First-principles data

Task: estimate the r²SCAN result for cleavage fracture on a (10-10) plane decorated with Cr_Ta substitutional defects in TaN (space group P-6m2) (WC-type structure, 2.95 Cr per nm² or 1 per 4 primitive surface cells, neutral cell, cleaved between planes 1.70 Å apart, N-terminated on one side and Ta-terminated on the other) (remark: not checked against measurements; r2SCAN probably overstates the clean faces' magnetism).
Answer: W_sep(with Cr) − W_sep(pure) per Cr atom for rigid cleavage -2.40 eV, maximum traction under rigid separation 50.7 GPa and relative change in maximum cleavage stress compared with the pristine crystal -19.4 %